{"compound": "non-crystalline In–Ga–Zn oxide with [In]:[Ga]:[Zn] = 3:1:2", "system": "O atom (bonded to 1 In, 1 Ga and 1 Zn; 3.91 Å from the defect) at interstitial H (charge -1; as a hydroxyl; nearest metals Ga at 2.3 Å, Zn at 2.6 Å, In at 2.7 Å, Ga at 2.8 Å and In at 2.8 Å)", "method": "DFT (r2SCAN)", "remark": "such values missed their lab check; a learned potential made the glass; it may ionize in a larger cell; metals trap two of the electrons, and in HSE06 such forms are almost never as stable as charge +1", "¹⁷O QCC (C_Q) [MHz]": -3.46, "electric field gradient asymmetry parameter": 0.88}
{"compound": "In-Ga-O in the amorphous phase (In:Ga at. ratio 2:1)", "system": "O atom (bonded to 2 In and 1 Ga; to 3 In without the defect; 3.18 Å from the defect) at interstitial H (charge -1; as a hydroxyl; nearest metals In at 2.8 Å, In at 2.8 Å, In at 3.0 Å, In at 3.0 Å and In at 3.2 Å)", "method": "HSE06 on r²SCAN geometries", "remark": "such values missed their lab check; a learned potential made the glass; metals trap two of the electrons, and in HSE06 such forms are almost never as stable as charge +1; includes a lasting rearrangement of the glass", "¹⁷O QCC (C_Q) [MHz]": 3.87}
{"compound": "non-crystalline In–Ga–Zn oxide with [In]:[Ga]:[Zn] = 2:1:2", "system": "O atom (bonded to 2 In and 2 Zn; 2.67 Å from the defect) at an O vacancy (charge 0; the missing O was bonded to 2 In and 1 Zn; nearest metals In at 1.9 Å, Zn at 2.3 Å, Zn at 2.6 Å, In at 2.7 Å and Zn at 3.2 Å)", "method": "HSE06 on r²SCAN geometries", "remark": "such values missed their lab check; a learned potential made the glass; it may ionize in a larger cell", "¹⁷O QCC (C_Q) [MHz]": 3.45}
{"compound": "In-Zn-O in the amorphous phase (In:Zn at. ratio 1:3)", "system": "O atom (bonded to 4 Zn at 1.91 to 2.03 Å), quenched structure 5, no defects", "method": "r²SCAN with semicore states", "remark": "such values missed their lab check; a learned potential made the glass", "¹⁷O QCC (C_Q) [MHz]": 1.12}
{"compound": "non-crystalline In–Ga–Zn oxide with [In]:[Ga]:[Zn] = 3:2:1", "system": "O atom (of a hydroxyl; neighbours Ga at 2.04 Å (which has 5 O), In at 2.22 Å (6 O), In at 2.41 Å (6 O); H at 0.972 Å; 0.97 Å from the defect) at interstitial H (charge +1; as a hydroxyl; nearest metals Ga at 2.5 Å, In at 2.6 Å, In at 2.8 Å, In at 3.1 Å and In at 3.3 Å)", "method": "DFT (r2SCAN)", "remark": "such values missed their lab check; a learned potential made the glass", "¹⁷O QCC (C_Q) [MHz]": -6.66, "electric field gradient asymmetry parameter": 0.53}
{"compound": "amorphous Ga-Zn oxide (Ga:Zn = 2:1)", "system": "O atom (bonded to 3 Ga; 3.48 Å from the defect) at an O vacancy holding two H (charge +2; as one H on metal and a hydroxyl; the missing O was bonded to 2 Ga and 1 Zn; nearest metals Zn at 1.7 Å, Ga at 1.8 Å, Ga at 3.1 Å, Ga at 3.3 Å and Ga at 3.3 Å)", "method": "HSE06 on r²SCAN geometries", "remark": "such values missed their lab check; a learned potential made the glass; includes a lasting rearrangement of the glass", "¹⁷O QCC (C_Q) [MHz]": 6.59}
{"compound": "amorphous In-Ga-Zn oxide (In:Ga:Zn = 1:1:2)", "system": "O atom (bonded to 3 Zn; 3.23 Å from the defect) at interstitial H (charge +1; as a hydroxyl; nearest metals Zn at 2.3 Å, Zn at 2.4 Å, Ga at 2.8 Å, Zn at 3.1 Å and Ga at 3.2 Å)", "method": "HSE06 on r²SCAN geometries", "remark": "such values missed their lab check; a learned potential made the glass", "¹⁷O QCC (C_Q) [MHz]": 5.53}
{"compound": "In-Zn-O in the amorphous phase (In:Zn at. ratio 5:1)", "system": "O atom (bonded to 4 In; 2.25 Å from the defect) at an O vacancy (charge 0; the missing O was bonded to 3 In; nearest metals In at 1.6 Å, In at 1.7 Å, In at 2.0 Å and In at 3.8 Å)", "method": "DFT (r2SCAN)", "remark": "such values missed their lab check; a learned potential made the glass", "¹⁷O QCC (C_Q) [MHz]": -2.00, "electric field gradient asymmetry parameter": 0.41}
{"compound": "Ga-Zn-O in the amorphous phase (Ga:Zn at. ratio 1:5)", "system": "O atom (bonded to 4 Zn; 2.65 Å from the defect) at an O vacancy (charge +2; the missing O was bonded to 5 Zn; nearest metals Zn at 2.3 Å, Zn at 2.3 Å, Zn at 2.4 Å, Zn at 2.6 Å and Zn at 2.7 Å)", "method": "LAK on r²SCAN geometries", "remark": "such values missed their lab check; a learned potential made the glass; includes a lasting rearrangement of the glass", "¹⁷O QCC (C_Q) [MHz]": -2.93}
{"compound": "Ga-Zn-O in the amorphous phase (Ga:Zn at. ratio 5:1)", "system": "O atom (bonded to 3 Ga; 3.88 Å from the defect) at interstitial H (charge +1; as a hydroxyl; nearest metals Ga at 2.4 Å, Ga at 2.5 Å, Ga at 2.9 Å, Ga at 3.1 Å and Zn at 3.3 Å)", "method": "DFT (r2SCAN)", "remark": "such values missed their lab check; a learned potential made the glass; the sign means little, as η is near 1", "¹⁷O QCC (C_Q) [MHz]": 4.76, "electric field gradient asymmetry parameter": 0.92}
{"compound": "In-Zn-O in the amorphous phase (In:Zn at. ratio 1:2)", "system": "O atom (bonded to 2 In and 2 Zn; to 2 In and 3 Zn without the defect; 1.97 Å from the defect) at interstitial H (charge +1; as a hydroxyl; nearest metals Zn at 2.5 Å, Zn at 2.5 Å, Zn at 2.7 Å, Zn at 2.7 Å and In at 2.8 Å)", "method": "LAK on r²SCAN geometries", "remark": "such values missed their lab check; a learned potential made the glass", "¹⁷O QCC (C_Q) [MHz]": -2.01}
{"compound": "non-crystalline In–Ga–Zn oxide with [In]:[Ga]:[Zn] = 10:1:1", "system": "O atom (bonded to 4 In; 3.56 Å from the defect) at interstitial H (charge -1; as a hydroxyl; nearest metals In at 2.4 Å, In at 2.7 Å, In at 2.8 Å, Ga at 2.9 Å and In at 3.4 Å)", "method": "LAK on r²SCAN geometries", "remark": "such values missed their lab check; a learned potential made the glass; the structure isn't a minimum in HSE06; it may ionize in a larger cell; metals trap two of the electrons, and in HSE06 such forms are almost never as stable as charge +1; includes a lasting rearrangement of the glass", "¹⁷O QCC (C_Q) [MHz]": 1.87}
{"compound": "In-Ga-O in the amorphous phase (In:Ga at. ratio 1:5)", "system": "O atom (bonded to 2 In and 2 Ga at 1.96 to 2.35 Å), quenched structure 4, no defects", "method": "LAK on r²SCAN geometries", "remark": "such values missed their lab check; a learned potential made the glass", "¹⁷O QCC (C_Q) [MHz]": 3.20}
{"compound": "non-crystalline In–Ga–Zn oxide with [In]:[Ga]:[Zn] = 1:2:1", "system": "O atom (bonded to 1 In and 2 Ga; 2.57 Å from the defect) at an O vacancy (charge +2; the missing O was bonded to 2 Ga and 1 Zn; nearest metals Zn at 2.1 Å, Ga at 2.3 Å, Ga at 2.9 Å, Ga at 3.0 Å and Zn at 3.7 Å)", "method": "HSE06 on r²SCAN geometries", "remark": "such values missed their lab check; a learned potential made the glass", "¹⁷O QCC (C_Q) [MHz]": 5.27}
{"compound": "non-crystalline In–Ga–Zn oxide with [In]:[Ga]:[Zn] = 2:1:1", "system": "O atom (bonded to 3 In and 1 Zn; 3.87 Å from the defect) at an O vacancy with one H 2.2 Å away (charge -1; as H on metal; the missing O was bonded to 1 In and 2 Ga; the metals nearest to the vacant site are Ga at 1.0 Å, Ga at 1.8 Å, In at 2.7 Å, In at 3.0 Å and Zn at 3.4 Å)", "method": "DFT (r2SCAN)", "remark": "such values missed their lab check; a learned potential made the glass; metals trap two of the electrons, and in HSE06 such forms are almost never as stable as charge +1", "¹⁷O QCC (C_Q) [MHz]": 3.02, "electric field gradient asymmetry parameter": 0.74}
{"compound": "amorphous In-Ga-Zn oxide (In:Ga:Zn = 2:3:1)", "system": "O atom (bonded to 3 In and 1 Zn; 3.58 Å from the defect) at an O vacancy holding one H (charge -1; as H on metal; the missing O was bonded to 1 In, 1 Ga and 1 Zn; nearest metals In at 1.8 Å, Zn at 2.1 Å, Ga at 2.3 Å, In at 3.2 Å and In at 3.3 Å)", "method": "HSE06 on r²SCAN geometries", "remark": "such values missed their lab check; a learned potential made the glass; it may ionize in a larger cell; metals trap two of the electrons, and in HSE06 such forms are almost never as stable as charge +1; includes a lasting rearrangement of the glass", "¹⁷O QCC (C_Q) [MHz]": -2.24}
{"compound": "non-crystalline In–Ga–Zn oxide with [In]:[Ga]:[Zn] = 1:4:1", "system": "O atom (bonded to 1 Ga and 2 Zn; 2.76 Å from the defect) at an O vacancy holding two H (charge +2; as one H on metal and a hydroxyl; the missing O was bonded to 3 Ga; nearest metals Ga at 1.5 Å, Zn at 2.9 Å, Ga at 3.0 Å, Ga at 3.0 Å and Ga at 3.0 Å)", "method": "HSE06 on r²SCAN geometries", "remark": "such values missed their lab check; a learned potential made the glass; includes a lasting rearrangement of the glass", "¹⁷O QCC (C_Q) [MHz]": 5.12}
{"compound": "amorphous Ga-Zn oxide (Ga:Zn = 1:1)", "system": "O atom (bonded to 1 Ga and 3 Zn at 1.85 to 2.04 Å), defect-free, quenched sample 6", "method": "LAK on r²SCAN geometries", "remark": "such values missed their lab check; a learned potential made the glass", "¹⁷O QCC (C_Q) [MHz]": -1.71}
{"compound": "In-Ga-O in the amorphous phase (In:Ga at. ratio 1:2)", "system": "O atom (bonded to 1 In and 2 Ga; 2.24 Å from the defect) at an O vacancy holding one H (charge -1; as H on metal; the missing O was bonded to 3 Ga; nearest metals Ga at 1.6 Å, In at 2.2 Å, Ga at 2.3 Å, Ga at 2.9 Å and Ga at 3.4 Å)", "method": "HSE06 on r²SCAN geometries", "remark": "such values missed their lab check; a learned potential made the glass; metals trap two of the electrons, and in HSE06 such forms are almost never as stable as charge +1", "¹⁷O QCC (C_Q) [MHz]": 6.62}
{"compound": "amorphous Ga2O3", "system": "O atom (bonded to 2 Ga; 2.62 Å from the defect) at an O vacancy (charge +2; the missing O was bonded to 3 Ga; nearest metals Ga at 1.9 Å, Ga at 2.1 Å, Ga at 2.4 Å, Ga at 3.5 Å and Ga at 3.5 Å)", "method": "HSE06 on r²SCAN geometries", "remark": "such values missed their lab check; a learned potential made the glass", "¹⁷O QCC (C_Q) [MHz]": 5.91}
{"compound": "In-Zn-O in the amorphous phase (In:Zn at. ratio 2:1)", "system": "O atom (bonded to 2 In and 2 Zn at 1.99 to 2.17 Å), quenched structure 6, no defects", "method": "r²SCAN with semicore states", "remark": "such values missed their lab check; a learned potential made the glass", "¹⁷O QCC (C_Q) [MHz]": -2.14}
{"compound": "non-crystalline In–Ga–Zn oxide with [In]:[Ga]:[Zn] = 1:3:2", "system": "O atom (neighbours Ga at 1.81 Å (which has 4 O), Ga at 1.82 Å (4 O); 3.42 Å from the defect) at an O vacancy with one H 2.1 Å away (charge -1; as H on metal; the missing O was bonded to 1 In, 1 Ga and 1 Zn; the metals nearest to the vacant site are Zn at 1.5 Å, Ga at 1.6 Å, In at 2.4 Å, Ga at 3.1 Å and Zn at 3.3 Å)", "method": "HSE06 on r²SCAN geometries", "remark": "such values missed their lab check; a learned potential made the glass; the structure isn't a minimum in HSE06; metals trap two of the electrons, and in HSE06 such forms are almost never as stable as charge +1", "¹⁷O QCC (C_Q) [MHz]": 5.02, "electric field gradient asymmetry parameter": 0.82}
{"compound": "non-crystalline In–Ga–Zn oxide with [In]:[Ga]:[Zn] = 2:1:3", "system": "O atom (bonded to 1 In, 1 Ga and 1 Zn at 1.85 to 2.14 Å), quenched structure 7, no defects", "method": "LAK on r²SCAN geometries", "remark": "such values missed their lab check; a learned potential made the glass", "¹⁷O QCC (C_Q) [MHz]": 3.94}
{"compound": "In-Ga-O in the amorphous phase (In:Ga at. ratio 3:1)", "system": "O atom (bonded to 4 In at 2.15 to 2.43 Å), quenched structure 5, no defects", "method": "LAK on r²SCAN geometries", "remark": "such values missed their lab check; a learned potential made the glass", "¹⁷O QCC (C_Q) [MHz]": -3.06}